DFT results

## L12 Al3Sc Σ5 (210)[001] symmetric tilt boundary with W replacing Al, 0.89 solutes per nm² of boundary
GGA-PBEsol results
remark: not checked against measurements
segregation energy from the same sort of site in bulk Al3Sc (negative if bound) (most stable site): -0.78 eV